{"compound": "hydroxylated wz-ZnO(0001) (5.6 μ-OH nm⁻²)", "system": "surface Zn atom (bonded to H and 3 O; 1.0 Å below the adsorbate-free surface's top heavy atom) beside reacted SiH4 (split into SiH3 (on O) and H (on Zn)), coverage 0.92 × 10¹⁴ cm⁻²", "method": "HSE06 ΔSCF on r2SCAN+rVV10 geometries", "remark": "its lab check passed, but had no case like this; the slab has an unscreened polarization field; the slab's own field lowers the top's lines by roughly 0.2 eV against the substrate's; its calibration, in a metal, may not carry over; other products may be lower", "EB(Zn 2p3/2) (adsorbate-free surface E_vac = 0, calibrated to one experimental line) [eV]": 1023.93}